Calculated properties

compound; symmetry; case; theory; result
tetragonal nickel lead phosphide (NiPb3P4); I-42m; -; DFT-PBEsol; "ρ 6.714 g/cm3; ⟨dNN⟩ 2.350 Å; lattice parameter a 5.826 Å; cell length c 11.72 Å; mean Pb-site bond distance (CN = 4) 2.676 Å"
cubic lead hafnium ruthenium oxide (Pb2HfRuO6); Fm-3m; uniaxial strain ∥ [110]: +2.25%; DFT-PBEsol; "ρ 10.08 g/cm3; ⟨dNN⟩ 2.139 Å; minimum first-shell distance around Ru 1.958 Å; longest Ru bond length in the first coordination shell 1.973 Å; avg. transverse strain εT -0.717 %"